Computed values

Calculations on Lu on Hf's site next to interstitial Cu in monoclinic HfO2 (space group P21/c) (charge -1, spin 1/2, about C1 symmetry, nucleus: O with 4 Hf at 2.11 to 2.30 Å, 2.87 Å from the atom with the most spin) with DD-PBE0 on HSE06 geometries (remark: this charge is never the stable one) yield an isotropic ¹⁷O hyperfine coupling a of -15.4 MHz, an axial ¹⁷O hyperfine coupling b (A∥ = a + 2b) of -7.67 MHz, a quadrupole coupling eQVzz/h of ¹⁷O of -0.48 MHz and a net spin on the atom (in its Voronoi cell) of 0.068 electrons.